Computed values

Compound  Symmetry  System  Theory  Result
Fe3 O8  R-3m  -  r²SCAN  share of sunlight that a flat surface absorbs 69 %; transmittance of daylight through a film 10 nm thick 55 %; plasmonic quality −ε1/ε2 at 633 nm 0.00; reflectance at 633 nm 32 %; mean ε2 of the transitions between bands from 800 to 2500 nm 8.6; mean absorption of a small sphere in water from 700 to 1350 nm 8.1 μm² per μm³
tetragonal iron disilicide  -  -  r²SCAN  share of sunlight that a flat surface absorbs 57 %; transmittance of daylight through a film 10 nm thick 26 %; plasmonic quality −ε1/ε2 at 633 nm 0.00; reflectance at 633 nm 44 %; contrast of the reflectance between polarisations at 633 nm 18 points
CoHf2NbS6  R-3  wavelength: 633, thickness: 10  r²SCAN  share of sunlight that a flat surface absorbs 65 %; transmittance of daylight through a film 10 nm thick 47 %; mean absorption of a small sphere in water from 400 to 700 nm 13.0 μm² per μm³; mean absorption of a small sphere in water from 700 to 1350 nm 5.9 μm² per μm³; mean ε2 of the transitions between bands from 800 to 2500 nm 11.2
Ca3 O8 Sc4  R-3m  -  r²SCAN  share of sunlight that a flat surface absorbs 53 %; transmittance of daylight through a film 10 nm thick 93 %; plasmonic quality −ε1/ε2 at 633 nm 0.21; reflectance at 633 nm 33 %; contrast of the reflectance between polarisations at 633 nm 39 points; mean ε2 of the transitions between bands from 800 to 2500 nm 2.2
Sr8Ni7H24  P-3m1  -  r²SCAN  share of sunlight that a flat surface absorbs 55 %; transmittance of daylight through a film 200 nm thick 3 %; plasmonic quality −ε1/ε2 at 555 nm 0.00; reflectance at 555 nm 14 %